Simulation summary

At the r2SCAN+U level, MnCoF8 (Imm2, No. 44) (element: Li) shows an average Li insertion potential of 6.87 V and a Li insertion capacity of 98 mAh/g.